According to r2SCAN+U+V, FeSiN$_{2}$ [Pna2$_{1}$] (element: Fe) has a mean r2SCAN linear-response U of 6.66 eV and a mean extended Hubbard parameter V for metal–ligand pairs (r2SCAN, linear response) of 0.78 eV.